[vdW-DF3-opt2] PdAu5Cu4 in Cmmm: D(E) averaged from about 0.2 eV below to about 0.2 eV above E_F = 0.280 states/eV per atom
[PBEsol] HfFe4Zr in F-43m, constrained to the HfFe4Pd lattice: D(E) averaged from about 0.2 eV below to about 0.2 eV above E_F = 1.097 states/eV per atom, DOS spin polarization near E_F = -16.17 %, Voigt–Reuss–Hill shear modulus = 78.57 GPa, Hill Young's modulus E_H = 207.7 GPa, c11 = 273.6 GPa, c12 = 154.4 GPa
[LDA] Zr2Ti2Zn in Cmmm: D(E) averaged from about 0.2 eV below to about 0.2 eV above E_F = 1.277 states/eV per atom
[PBEsol] Nb5Ta in P-62m, on the lattice of Hf5Ta: D(E) averaged from about 0.2 eV below to about 0.2 eV above E_F = 1.744 states/eV per atom
[r2SCAN] FeCo8 in I4/mmm, under uniaxial strain of +1.6% in the [100] direction: D(E) averaged from about 0.2 eV below to about 0.2 eV above E_F = 0.692 states/eV per atom, DOS spin polarization near E_F = -64.43 %, largest atomic spin magnetic moment = 2.825 μ_B
[r2SCAN] RhZn2Ga in P2_1/m, -0.5% (001) biaxial strain: D(E) averaged from about 0.2 eV below to about 0.2 eV above E_F = 0.361 states/eV per atom, energy difference ΔE with respect to the unstrained lattice = 0.621 meV/atom, average of the two in-plane principal stresses (tension taken as positive) = -1.247 GPa
[r2SCAN+SOC] CaZnGa3 in I-4m2: D(E) averaged from about 0.2 eV below to about 0.2 eV above E_F = 0.193 states/eV per atom
[TPSS] GaB2N2Sb in Fmm2: D(E) averaged from about 0.2 eV below to about 0.2 eV above E_F = 0.203 states/eV per atom